DFT results

We ran r2SCAN on a Ga-for-Ba substitution (GaBa) in tetragonal BaTiO₃ (remark: the perfect host is probably unstable at 0 K; this charge state isn't settled) and found that its Ga–O nearest-neighbour bond length for charge +1 is 1.90 Å, its Ga displacement from the ideal lattice site, charge state +1 is 1.30 Å, its Ga–O nearest-neighbour bond length for charge 0 is 2.04 Å and its Ga displacement from the ideal lattice site, charge state 0 is 0.99 Å.

We ran DD-RSH-CAM on Ga on Cu's site in Cu2O (space group Pn-3m) (remark: this charge state isn't settled) and found that its Ga–O nearest-neighbour bond length for charge +1 is 1.88 Å, its Ga displacement from the ideal lattice site, charge state +1 is 0.66 Å, its Ga–O nearest-neighbour bond length for charge 0 is 1.97 Å and its Ga displacement from the ideal lattice site, charge state 0 is 0.60 Å.

When a Ga-for-Y substitution (GaY) in rhombohedral YOF (space group R-3m) is calculated with HSE06 (remark: this charge state isn't settled), the Ga–O nearest-neighbour bond length for charge +3 is 1.85 Å, the Ga displacement from the ideal lattice site, charge state +3 is 0.71 Å, the Ga–O nearest-neighbour bond length for charge +2 is 1.87 Å, the Ga displacement from the ideal lattice site, charge state +2 is 0.53 Å, the Ga–O nearest-neighbour bond length for charge 0 is 1.88 Å and the Ga displacement from the ideal lattice site, charge state 0 is 0.57 Å.

We ran HSE06 on a Ga-for-Nb substitution (GaNb) in ferroelectric LiNbO₃ (space group R3c) and found that its Ga–O nearest-neighbour bond length for charge +4 is 1.86 Å, its Ga displacement from the ideal lattice site, charge state +4 is 2.32 Å, its Ga–O nearest-neighbour bond length for charge +3 is 1.78 Å, its Ga displacement from the ideal lattice site, charge state +3 is 1.00 Å, its Ga–O nearest-neighbour bond length for charge +2 is 1.80 Å and its Ga displacement from the ideal lattice site, charge state +2 is 0.73 Å.

When a Ga-for-Zn substitution (GaZn) in ZnO is calculated with HSE06, the Ga–O nearest-neighbour bond length for charge +1 is 1.87 Å and the Ga displacement from the ideal lattice site, charge state +1 is 0.01 Å.

We ran DD-RSH-CAM on Ga on Ge's site in rutile GeO2 (space group P42/mnm) and found that its Ga–O nearest-neighbour bond length for charge +1 is 1.82 Å, its Ga displacement from the ideal lattice site, charge state +1 is 0.31 Å, its Ga–O nearest-neighbour bond length for charge 0 is 1.87 Å, its Ga displacement from the ideal lattice site, charge state 0 is 0.12 Å, its Ga–O nearest-neighbour bond length for charge -1 is 1.94 Å and its Ga displacement from the ideal lattice site, charge state -1 is 0.00 Å.

When a Ga-for-Pb substitution (GaPb) in tetragonal PbTiO₃ is calculated with r2SCAN, the Ga–O nearest-neighbour bond length for charge +1 is 1.87 Å and the Ga displacement from the ideal lattice site, charge state +1 is 1.15 Å.

We ran DD-RSH-CAM on a Ga-for-Y substitution (GaY) in YAG (Y₃Al₅O₁₂) and found that its Ga–O nearest-neighbour bond length for charge 0 is 1.94 Å, its Ga displacement from the ideal lattice site, charge state 0 is 0.67 Å, its Ga–O nearest-neighbour bond length for charge -2 is 2.48 Å and its Ga displacement from the ideal lattice site, charge state -2 is 0.01 Å.

We ran r2SCAN on a Ga-for-Mg substitution (GaMg) in normal spinel MgAl₂O₄ and found that its Ga–O nearest-neighbour bond length for charge +1 is 1.86 Å and its Ga displacement from the ideal lattice site, charge state +1 is 0.00 Å.

We ran r2SCAN on a Ga-for-Ce substitution (GaCe) in ceria (CeO₂) (space group Fm-3m) and found that its Ga–O nearest-neighbour bond length for charge +3 is 1.90 Å, its Ga displacement from the ideal lattice site, charge state +3 is 0.93 Å, its Ga–O nearest-neighbour bond length for charge +2 is 1.91 Å, its Ga displacement from the ideal lattice site, charge state +2 is 0.81 Å, its Ga–O nearest-neighbour bond length for charge +1 is 1.94 Å and its Ga displacement from the ideal lattice site, charge state +1 is 0.68 Å.

We ran DD-RSH-CAM on a Ga-for-Ti substitution (GaTi) in anatase (TiO₂) (remark: this charge state isn't settled) and found that its Ga–O nearest-neighbour bond length for charge +3 is 1.83 Å, its Ga displacement from the ideal lattice site, charge state +3 is 0.30 Å, its Ga–O nearest-neighbour bond length for charge +2 is 1.80 Å, its Ga displacement from the ideal lattice site, charge state +2 is 0.56 Å, its Ga–O nearest-neighbour bond length for charge -1 is 1.97 Å and its Ga displacement from the ideal lattice site, charge state -1 is 0.00 Å.